| compound | case | functional | remark | highest occupied level of the slab (before the step, relative to vacuum) [eV] | lowest unoccupied level of the slab (before the step, relative to vacuum) [eV] |
|---|---|---|---|---|---|
| H-terminated Ge(111) (one H per surface Ge atom) | etch step H(g) → H (on the site's own Ge), with the surface's Ge-Ge (the named bond) parted (the first reaction of H• near the Ge-Ge back bond of (*Ge)2GeH2; once the site has reacted with 1 H2), in-plane cell area of 1.25 nm² | r2SCAN+rVV10 | its k-points omit Γ, so the gap may be too wide | -4.74 | -3.20 |